First-principles data

We ran r²SCAN on HSE06 geometries on a niobium interstitial defect in silicon (charge +1, spin 1, about C3v symmetry, nucleus: Si with 4 Si at 2.34 to 2.46 Å and 1 Nb at 2.81 Å, 2.81 Å from the atom with the most spin, mean of 3 alike) (remark: sensitive to the k-mesh) and found that its Voronoi spin population of the atom is 0.055 electrons. When the reaction GeH4(g) → GeH3* + H* (dissociative adsorption) at the two atoms of one dimer (bare Si and bare Si) on clean Si0.75Ge0.25(001)-2×1, strained to the lattice of Si (−1.0%) (2.36 nm² cell) is calculated with rev-vdW-DF2//r²SCAN+rVV10 (remark: not checked against measurements; one random arrangement of the alloy), the pre-reaction adsorption energy, negative when bound is -0.35 eV and the overall reaction energy, from the separated reactants to the product is -2.10 eV.